DFT results

Within HSE06 on r2SCAN+rVV10 geometries, a freestanding HfO₂ membrane with (010) faces and 8 cation layers, derived from the centrosymmetric Pbcn polymorph (orientation given in the axes of a 4.9 × 5.7 × 5.2 Å cell, both faces clean) (remark: this method missed its lab check; the k-mesh can miss a band edge) is found to have an ionisation energy from the bulk band edge (mean of both faces) of 8.53 eV.
A surface Ru atom (bonded to 6 Al and 4 Ru, and to F and Ta of the adsorbate; 0.1 Å above the adsorbate-free surface's top heavy atom; one of 2 alike) beside intact adsorbed TaF5 on bare (110) face of RuAl (surface coverage 1.00 nm⁻²) was studied in PBEsol ΔSCF on r2SCAN+rVV10 geometries (remark: its lab check passed, but had no case like this), where its ΔE_B(Ru 3d5/2) relative to the substrate line equals 0.18 eV.
Within RPBE, diffusion of Ge along the boundary of a Σ7 (321)[1̄11] symmetric tilt bicrystal of fcc Al (remark: the same calculation in r2SCAN missed its lab check) is found to have a diffusion barrier of the Ge_AlV_Al pair along [1̄11] of 0.45 eV, a diffusion barrier of the Ge_AlV_Al pair along [14̄5] of 0.45 eV, a barrier to germanium migration by an interstitial or interstitialcy mechanism along [1̄11] of 0.75 eV and a barrier to germanium migration by an interstitial or interstitialcy mechanism along [14̄5] of 0.75 eV.
Within r2SCAN + T-matrix and Boltzmann transport, Fe on Si's site in 4H-SiC (P63mc) (4H polytype, hexagonal (h) Si site, charge +1, 1 unpaired electron, no free-carrier scattering, 1e20 defects/cm³, averaged over directions) (remark: this method missed its lab check on dopants that give free carriers; the defect's scattering is probably a little low; leaves out scattering by the defect's spin or reorientation) is found to have a lattice thermal conductivity at 300 K with defect scattering from force-constant changes only of 324 W m⁻¹ K⁻¹.
Within scalar-relativistic MP2, the Mg + Co system (two neutral atoms in free space) (lowest electronic state found, relative to the separated-atom limit) (remark: not checked against measurements; less sure, as one determinant describes the pair poorly; far from CCSD(T), as second order isn't enough) is found to have a two-body interaction energy at 1.5 Å separation of 4.793 eV.
Within r2SCAN+rVV10, Hf₀.₅Zr₀.₅O₂:Bi (Pca2₁, 18.8% cation-site substitution, 4.69% of O sites vacant for charge balance) (fully relaxed, single Hf₁₃Zr₁₃Bi₆O₆₁ SQS) is found to have a cell volume per cation of 35.02 Å3 and an average polar distortion amplitude per anion, measured from the fluorite positions of 0.284 Å.
Within optB88-vdW//r2SCAN+rVV10, the reaction [C6H6N]* + MoOF4 → F* + [C6H6N]MoOF3 at a full inhibitor layer of aniline (bound by aniline + OH* → C6H6N* + H2O; 4.5 per nm²) on amorphous Al2O3 with 7.2 OH per nm² (1.11 nm² cell) (remark: not checked against measurements; from a constrained structure, not a true saddle; one patch of a glass that a learned potential made; the slab has a lower form; the top may be a constrained point on the way into the layer) is found to have an E_TS relative to the separated reactants of 0.32 eV.
Within r2SCAN+rVV10, Au2 cluster on Mo(110) (adsorbed without reacting with the surface) (remark: this method missed its lab check; the heaped form may be barely stable, or a saddle) is found to have an energy of the heaped or upright form less the flat-lying form of 2.16 eV.
H atom transfer from adsorbed CNH to the Si-terminated Mo₃Si(110) surface, leaving CN* was studied in RPBE//rev-vdW-DF2, where its activation energy (E_a) relative to the adsorbed reactant state equals 1.02 eV.
the gas-phase reaction Te(OMe)2 → Te(OMe) + OMe was studied in ωB97M-V//PBE0-D3(BJ) (remark: not checked against measurements), where its BDE_298 equals 226.3 kJ/mol, its Gibbs energy change on reaction at 298 K and 1 bar equals 176 kJ/mol, its Gibbs energy change on reaction at 500 K and 1 bar equals 142 kJ/mol and its Gibbs energy change on reaction at 700 K and 1 bar equals 107 kJ/mol.
EtSH adsorbed on Si0.5Ge0.5(100)-(2×1), with one H on each dimer atom (coverage 0.82 per nm², intact) was studied in r2SCAN+rVV10 (remark: one random arrangement of the alloy), where its Bader charge on the adsorbate (net, positive for electron loss) equals 0.00 e and its adsorption-induced change in vacuum level, ΔE_vac equals -0.33 eV.
Within rev-vdW-DF2//r2SCAN+rVV10, the reaction O-H* + MoCl5 → O-MoCl4* + HCl at a full inhibitor layer of bis(dimethylamino)dimethylsilane (bound by SiMe2(NMe2)2 + H* → SiC4H12N* + C2H7N; 2.0 per nm²) on amorphous TiO₂ surface with an OH density of 4.1 nm⁻² (cell footprint 1.46 nm²) (remark: not checked against measurements; one patch of a glass that a learned potential made) is found to have an E_TS relative to the separated reactants of -0.06 eV, an E_TS(inhibited) − E_TS(uninhibited), each at its best site of 0.65 eV, a ΔE_rxn (separated reactants → adsorbed products) of -0.68 eV and a ΔE_rxn (separated reactants → separated products) of -0.39 eV.
Within PBE0-D3(BJ)//ωB97X-D3(BJ), gaseous FeO(OH) (name: hydroxooxoiron) (remark: not checked against measurements; the double hybrid and the other functionals disagree; a ground state's spin is unsure) is found to have a first adiabatic ionization energy of 9.67 eV.
A substitutional germanium atom complexed with nitrogen at an interstitial site in diamond cubic Si (Fd3̄m) (charge -1, atom: Ge with 4 Si at 2.38 to 2.40 Å, part of the defect) was studied in PBEsol ΔSCF on r2SCAN geometries (remark: such values missed their lab check; one k-point can split like atoms by about 0.3 eV), where its Ge 2p core-level binding energy shift relative to substitutional Ge on the Si site in charge state 0 equals -0.42 eV.
An O atom (in C7H8OSi; bonded to C and Si; accepting an H bond from O) of the adsorbed product of the step O-H* + O-SiPh(OMe)2* → (O)2SiPh(OMe)* + MeOH (earlier: SiPh(OMe)3 binds at O-H and loses OMe as MeOH) on OH-terminated amorphous SiO₂ (4.1 OH nm⁻²) (surface coverage 0.69 nm⁻²) was studied in HSE06 ΔSCF on r2SCAN+rVV10 geometries (remark: not checked against measurements; one small patch, and a learned potential made the glass; the surface is metastable, as it has a lower form; the product may have lower forms), where its core-level O 1s binding-energy shift (relative to O bonded to C and Si in gaseous SiPh(OMe)3) equals 0.54 eV.
Within r2SCAN+rVV10, the etch step (*NH)(*O)SiF2 + HF(g) + H2O(g) → (*O)SiF3···*NH2 + H2O(g) (HF adding across the Si-N back bond, with H2O as the proton's relay; once the site has reacted with 1 HF) on non-crystalline Si₂N₂O with functional groups at areal densities of 1.7 nm⁻² (NH₂), 3.4 nm⁻² (OH) and 3.4 nm⁻² (NH) (Si–F = 1.58/1.60 Å, Si–O = 1.62 Å and Si–N = 1.68 Å at the reacting Si before the step, 1.18 nm² supercell) (remark: one patch of a glass that a learned potential made; one site of one small amorphous model; the surface is metastable, as it has a lower form) is found to have a Hirshfeld charge on the reacting N atom at the transition state of -0.28 e, a Hirshfeld charge on the reacting F atom at the transition state of -0.22 e and a Hirshfeld charge on the reacting O atom at the transition state of -0.13 e.